Computed values

* CoCuIn₂ (P4/mmm): SevenNet-0 (machine-learned potential) (remark: not the ground state; doubtful: it relaxed to a cell whose proportions differ from the given one's by over 8%) average volume per atom 16.2 Å³/atom
* BaSrZr₂O₆ (P4/mmm), P4/mmm site ordering, fraction of unlike pairs = 67%: rigid-ion Morse (force field) total-energy difference E − E(ordered Fm3̄m) -1.450 meV per atom